Calculated properties

At the DFT-PBEsol level, SrRuGa (101) in P4/nmm, No. 129 (3.8 Å film) shows a work function of 3.03 eV.

At the DFT-r2SCAN level, the (100) surface of Mn2CrGeN in I4/mcm (7.8 Å film) (remark: doubtful) shows a work function of 3.48 eV.

According to DFT-r2SCAN, Ni3Sn-type UPt$_{3}$ (0001) (7.4 Å film) (remark: doubtful: the cell isn't fully relaxed) has a work function of 4.37 eV.

At the DFT-PBEsol level, a (001) film of Mn4GeS8 (about 14 Å thick (on the ordered crystal's own axes)) shows a work function of 4.97 eV.

According to DFT-HSE06, the (001) surface of TiCo in Cmcm (7.9 Å film) has a work function of 4.45 eV.

At the DFT-r2SCAN level, Sr$_{2}$CaAu (100) in Pnma, No. 62 (11.9 Å film) shows a work function of 2.64 eV.

At the BEEF-vdW level, beta-MoNi$_{4}$ (101) (11.9 Å film) shows a work function of 4.94 eV.

According to HSE12, LaCoAl (100) in P2$_{1}$/c, No. 14 (9.4 Å film) has a work function of 2.57 eV.

At the r²SCAN+SOC level, CaMgYZn (110) in P4mm, No. 99 (10.1 Å film) shows a work function of 3.16 eV.

At the TASK level, a sheet of GaSF in R3m (3 layers) (remark: doubtful: the k-mesh, or the interpolation on it, may be too coarse) shows a work function of 2.38 eV.

At the DFT-r2SCAN level, a (100) film of Ta4Cr (about 7 Å thick ({210} on the underlying cubic axes), with Hf for the outermost Ta) shows a work function of 3.61 eV.

At the PBEsol+SOC level, Fe$_{2}$HfSi$_{2}$ (010) in Pbcm, No. 57 (3.5 Å film) shows a work function of 4.37 eV.

According to r²SCAN+SOC, BaSr$_{3}$Pd (100) in I4mm, No. 107 (9.1 Å film) has a work function of 2.52 eV.

According to r²SCAN+SOC, MgIrP (100) in Pnma, No. 62 (9.5 Å film) has a work function of 4.47 eV.

At the HISS level, the (100) surface of CaAg2GaS4 in I-42m (10.2 Å film) shows a work function of 6.94 eV.

According to DFT (LDA), SrMgAu (001) in Pnma, No. 62 (8.9 Å film) has a work function of 1.76 eV.